Simulation summary

1. Si: the Si(001) surface with 1 B and 3 Ge added, and 1 Si removed, structure 13ce6b: PBEsol energy from the start -0.40 eV